amorphous InGaZnO4, Ga atom (with a share of the trapped electrons; neighbours O at 1.84, 1.91 and 1.91 Å; nearest metal In at 2.64 Å; 1.71 Å from the defect) at an O vacancy holding one H (charge -1; as H on metal; the missing O was bonded to 1 In, 1 Ga and 1 Zn; nearest metals In at 1.6 Å, Ga at 1.7 Å, Zn at 2.5 Å, Zn at 2.7 Å and Ga at 3.7 Å); r2SCAN ΔSCF (remark: not checked against measurements; a learned potential made the glass; metals trap two of the electrons, and in HSE06 such forms are almost never as stable as charge +1; without the cell's charged background, about 0.2 eV higher per unit of positive charge); Ga 2p core-level shift (CLS) from the mean Ga binding energy in the pristine film -0.14 eV